r2SCAN+rVV10 run on shorted capacitor with tetragonal (P42/nmc) Hf0.5Zr0.5O2(100) meeting the terminal N plane of TiN(111) at both interfaces, 8 cation planes thick, ordered alloy, clamped to the polar phase's lattice, pseudocubic indices, fourfold axis in the plane along the polar phase's long axis, rock-salt TiN strained to fit the film, abrupt single-domain model, at the wider of its two interfaces (remark: not checked against measurements; the film didn't stay uniform, so its phase and any polarization are only the starting ones; an electrode reconstructed; the film reconstructed here) finished: density of atomic contacts across the interface between film-side Hf and electrode-side Ti = 10.1 per nm², length of the shortest contact between hafnium in the film and titanium in the electrode = 2.97 Å, average Hf(film)–Ti(electrode) contact distance = 3.45 Å, density of atomic contacts across the interface between film-side Zr and electrode-side Ti = 3.8 per nm², length of the shortest contact between zirconium in the film and titanium in the electrode = 3.51 Å, average Zr(film)–Ti(electrode) contact distance = 3.53 Å
r2SCAN+rVV10 run on a shorted capacitor of polar (Pca21) Hf0.5Zr0.5O2 (001) between Mo(110) electrodes, 8 cation planes thick, ordered alloy, bcc Mo strained to fit the film, abrupt single-domain model, polarization counted from cubic fluorite, with Ti in place of the metal of the electrode's first plane at its top interface, polarized away from the top interface, at the interface that the polarization points away from (remark: not checked against measurements) finished: density of atomic contacts across the interface between film-side Hf and electrode-side Ti = 11.4 per nm², length of the shortest contact between hafnium in the film and titanium in the electrode = 3.01 Å, average Hf(film)–Ti(electrode) contact distance = 3.29 Å